hexagonal K$_{2}$Mo$_{3}$As$_{3}$ (potassium molybdenum arsenide) [#187], neutral native molybdenum interstitial, 32-atom supercell, referenced to the pure elements / HSE06 hybrid DFT (remark: doubtful: it includes the strain energy of another functional's geometry) / formation energy E$_{f}$ 2.42 eV
HfGeO4 [I41/a], Cr substituting for Ge, 1 in 4 / N12 / net spin magnetic moment per cell 2 μB / largest local magnetic moment (spin contribution) 1.728 μB
monoclinic intermetallic Sr$_{2}$CaZn$_{9}$(100) surface [#12], 13.5 Å thin film / r²SCAN+SOC (remark: doubtful: it includes the strain energy of another functional's geometry) / γ$_{surf}$ 0.67 J/m^2
tetragonal intermetallic CrFe$_{2}$Rh(100) surface [#139], 3.6 Å thin film / BLYP+SOC / magnetic moment 1.39 μ_B/atom